Computed values

crystal; case; functional; remark; energy required for removal at the least strongly held site found, any ligands being taken from the surface [eV]
4.4 O per nm² adsorbed on fully H-capped Ge(110) (one H on every topmost Ge); removal of one surface atom as GeO(g), 1.36 nm² cell; RPBE//r2SCAN+rVV10; "not checked against measurements; an upper bound"; 2.46